When Cs3RbAu2P2 (space group Pm) is calculated with hybrid DFT (HSE06), the E_f is -0.5 eV/atom.

We ran PET-OMat-S (machine-learned potential) on Ta4CuAu2 (space group Cmmm) (remark: without LO-TO splitting) and found that its highest optical phonon frequency at Γ is 283 1/cm.

We ran DFT (r2SCAN) on Ag2BaSrSb2 (space group P-4m2) (on the lattice of Na2BaSrSb2) and found that its average distance from each atom to its closest neighbor is 3.350 Å and its average of the 4 shortest interatomic distances from the Ag site is 3.370 Å.

We ran HISS on orthorhombic AlGa3N2P2 (space group Cmm2) and found that its theoretical bandgap is 0.9 eV.

When NbW5Ta2 (space group I4/mmm) (on the lattice of NbW5Mo2) is calculated with r2SCAN+SOC, the average DOS within approximately ±0.2 eV of the Fermi level is 0.431 states/eV per atom.

We ran hybrid DFT (HSE06) on rhombohedral Sn2CGe (space group R3m) and found that its average DOS within approximately ±0.2 eV of the Fermi level is 0.077 states/eV per atom.

When trigonal HfZrS3Te (space group P3m1) is calculated with DFT-LDA, the E_f is -1.5 eV/atom.

When trigonal MoWS3Te (space group P3m1) is calculated with rVV10, the volume per atom is 20 Å3/atom.